First-principles data

Compound  Case  Method  Remark  Result
gas-phase reaction Ru(cymene)(chd) → Ru(chd) + cymene  chd: 1,3-cyclohexadiene, cymene: p-cymene  r2SCAN+rVV10//PBE0-D3(BJ)  not checked against measurements  reaction enthalpy at 298 K 330.2 kJ/mol
the gas-phase oxidative addition RhCl(CO)2 + HI → RhHClI(CO)2  -  PBE0-D3(BJ)//ωB97X-D3(BJ)  the same calculation in ωB97M-V missed its lab check on transition metals' reaction enthalpies  reaction enthalpy at 298 K -74.6 kJ/mol
gas-phase reaction HfCl4 + Si(OH)(OSiH3)3 → Hf(OH)Cl3 + SiCl(OSiH3)3  second reactant: a molecular model of a lone silanol; surface modeled: silica  ωB97M-V//ωB97X-D3(BJ)  not checked against measurements  reaction enthalpy at 298 K 21.4 kJ/mol; Gibbs energy of reaction at 100 °C and 1 bar 14.1 kJ/mol; Gibbs energy of reaction at 200 °C and 1 bar 11.9 kJ/mol; Gibbs energy of reaction at 300 °C and 1 bar 9.7 kJ/mol; Gibbs energy of reaction at 400 °C and 1 bar 7.5 kJ/mol
gas-phase reaction AsH2(OiPr) → AsH + iPrOH  -  r2SCAN-D4//PBE0-D3(BJ)  not checked against measurements  reaction enthalpy at 298 K 132.6 kJ/mol
gas-phase reaction PtF2 → PtF + F  -  ωB97M-V//PBE0-D3(BJ)  not checked against measurements; spin-orbit coupling is treated only roughly  reaction enthalpy at 298 K 413.6 kJ/mol
gas-phase reaction AlH2Br → AlBr + H2  -  RPBE//PBE0-D3(BJ)  not checked against measurements  reaction enthalpy at 298 K 48.2 kJ/mol
gas-phase reaction CH3NHCH2CH2N(CH3)CH3 → CH3NHCH2CH2NCH3 + CH3  -  PBE0-D3(BJ)  not checked against measurements  reaction enthalpy at 298 K 302.2 kJ/mol; reaction entropy at 298 K and 1 bar 179 J/(mol K)
gas-phase reaction InF3 + H2O → InF2(OH) + HF  -  PBE0-D3(BJ)  not checked against measurements  reaction enthalpy at 298 K 18.5 kJ/mol; reaction entropy at 298 K and 1 bar 7 J/(mol K)
the gas-phase reaction SiMe3(OMe) + NH3 → SiMe3(NH2) + MeOH  -  CCSD(T)//PBE0-D3(BJ)  not checked against measurements  reaction enthalpy at 298 K 51.5 kJ/mol
gas-phase abstraction Sc(MeCp)3 + H → Sc(cyclo[C(CH2)CHCHCHCH])(MeCp)2 + H2  -  r2SCAN-D4//ωB97X-D3(BJ)  the same calculation in ωB97M-V missed its lab check on transition metals' reaction enthalpies  reaction enthalpy at 298 K -103.7 kJ/mol
gas-phase reaction Co(Me-amd)2 → CoH(Me-amd) + CH3NC(CH3)NCH2  Me-amd: N,N'-dimethylacetamidinate  rev-vdW-DF2//PBE0-D3(BJ)  not checked against measurements; a ground state's spin is unsure  reaction enthalpy at 298 K 251.2 kJ/mol
gas-phase reaction ZnCl(NiPr2) → ZnCl(NHiPr) + propene  -  ωB97M-V//PBE0-D3(BJ)  not checked against measurements  reaction enthalpy at 298 K 75.8 kJ/mol; Gibbs energy of reaction at 298 K and 1 bar 21 kJ/mol; Gibbs energy of reaction at 500 K and 1 bar -17 kJ/mol; Gibbs energy of reaction at 700 K and 1 bar -56 kJ/mol